We ran Boltzmann transport with scattering in proportion to the density of states (r2SCAN's bands fitted to HSE06's, with spin-orbit coupling) on BiSb3Te6 (space group R3m) (temperature: 300, bands: hse06, doping: 19) and found that its Seebeck coefficient α at 300 K for 10¹⁹ cm⁻³ electron doping with relaxation time τ ∝ 1/DOS is -131 μV/K and its thermoelectric power for 10¹⁹ holes/cm³ at 300 K in the DOS scattering model is 91 μV/K. When AgCu2SbS4 (space group I-42m) is calculated with r2SCANh, the formation energy is -0.29 eV atom⁻¹. In experiments on Cr5S6 (P-31c), the saturation moment per atom is 0.05 μB (ordered NiAs type, maximum value, in ferrimagnetic state above 158 K). We ran r²SCAN on murchisite (Cr5S6) (space group P-31c) and found that its net spin moment is 0.31 μ_B/atom. When Ag2ZnSiTe4 (space group I-4) (temperature: 600, bands: hse06, carriers: holes, doping: 19) is calculated with r2SCAN's bands fitted to HSE06's (with spin-orbit coupling), the bandgap of the input band structure (HSE06 with SOC) is 1.38 eV.